Calculated properties

Ru2 cluster on freestanding monolayer MoS2 with one in 16 top S atoms missing, lowest-energy structure found, unreacted with the surface | rev-vdW-DF2 (remark: the same calculation in r2SCAN+rVV10 missed its lab check) | energy per atom relative to the bulk metal 2.38 eV | binding energy per atom against free atoms (positive if bound) 4.78 eV
Ta_6 cluster on the bare buckled-dimer Si(100) surface in its p(2×2) cell, lowest-energy structure found, unreacted with the surface | r2SCAN+rVV10 (remark: this method missed its lab check; an atom lies within the surface; a larger cell may hold a lower, longer shape; rests on an intact structure that is metastable against reacting with the surface; the flat form isn't level) | energy per atom relative to the bulk metal 1.02 eV | binding energy per atom against free atoms (positive if bound) 7.29 eV | energy to split into adsorbed clusters of 4 and 2 atoms 1.28 eV | energy to split into adsorbed clusters of 3 and 3 atoms 1.91 eV
5-atom Mo nucleus on low-cristobalite SiO2(101) covered with 4.9 Si-CH3 moieties per nm², lowest-energy structure found, unreacted with the surface | r2SCAN+rVV10 (remark: this method missed its lab check) | energy per atom relative to the bulk metal 3.45 eV | binding energy per atom against free atoms (positive if bound) 2.53 eV
clean Ti-terminated TiN(111) surface with an adsorbed Ir_2 cluster, lowest-energy structure found, unreacted with the surface | r2SCAN+rVV10 (remark: this method missed its lab check; the slab's magnetism may be an artefact) | energy per atom relative to the bulk metal -0.32 eV | binding energy per atom against free atoms (positive if bound) 7.89 eV